Calculated properties

1. Si₂Cl₆ on the GaN(0001) surface with 3/4 ML OH and 1/4 ML H₂O on the top Ga atoms, intact molecule, surface coverage 0.95 nm^-2: r2SCAN+rVV10 (remark: partly dissociated, with a bond stretched by over 18%; the slab has an unscreened polarization field; the surface is metastable, as it has a lower form; at best metastable, as a reacted form is lower in r2SCAN+rVV10; a bond of the surface opens) minimum Si-O distance between adsorbate Si and surface O 1.60 angstrom, shortest hydrogen bond donated by surface O-H groups, H···Cl distance 1.97 angstrom, largest change in d(Si–Cl) from the free to the adsorbed molecule 0.377 angstrom, largest Δd(Si-Si) on adsorption 0.046 angstrom